{"formula": "monoclinic Tl₃LaPu₂S₆", "sg": "C2/m", "xc": "r2SCAN+rVV10", "cell volume per atom [Å^3/atom]": 27.6}
{"formula": "orthorhombic InAm₂SbO₇", "sg": "Imma", "xc": "r2SCAN", "net spin moment [μB per atom]": 1.09}